r²SCAN+rVV10 gives the (0001) surface of W3Te2Se4 (P-6m2) (ending in Se over W, Se and Te) an outer atoms move out from slab middle (Se) of 0.00 Å.
r2SCAN gives monoclinic BaIrO3 (001) (C2/c) (a half-occupied layer of Ir termination above O) an outer atoms move out from slab middle (Ir) of -0.81 Å.
r²SCAN+U gives rhombohedral Sc3MoO6 (10-11) (R-3) (a half-occupied layer of Mo termination above O) an outer atoms move out from slab middle (Mo) of 0.07 Å.
r2SCAN gives hexagonal Ta2V3Si (10-10) (P6_3/mmc) (a half-occupied layer of Si termination above 2 V) an outer atoms move out from slab middle (Si) of -0.29 Å.
r²SCAN+rVV10 predicts that the (010) surface of Sr2ScGaTe5 (Cmc21) (ending in half a plane of Te over Te) has an outer atoms move out from slab middle (Te) of 0.00 Å.
r2SCAN gives the (010) surface of monoclinic CuNb2O6 (P21/c) (ending in half a plane of Cu over O, O, Nb, O, O, Nb, O, O and Cu) an outer atoms move out from slab middle (Cu) of -0.86 Å.
r2SCAN predicts that monoclinic Zr4PSe5 (100) (C2/m) (2 Se termination above Zr) has an outer atoms move out from slab middle (Se) of 0.07 Å.
r2SCAN predicts that double perovskite La2MgGeO6 (10-14) (O termination above O and La2MgGeO2) has an outer atoms move out from slab middle (O) of -0.24 Å.